Calculated properties

1. Te (10-10) surface in P3121: RPBE oxygen adsorption energy calculated with the RPBE functional 1.829 eV, RPBE-calculated adsorption energy E_ads for OOH 4.72 eV, RPBE adsorption energy difference ΔE_O − ΔE_OOH -2.89 eV
2. NdBrF2 in P21/m: r2SCAN+rVV10 bulk modulus B_0 57 GPa